adsorbate-free GaAs(110), reaction H2O(g) → OH* + H* (dissociative adsorption; OH goes to the Ga atom and H to the As atom) at two top atoms that face each other across a trough (bare Ga and bare As), A = 1.35 nm² per surface cell by r²SCAN+rVV10 -> d_O-Ga (new bond, final state) 1.84 Å, d_H-As (new bond, final state) 1.51 Å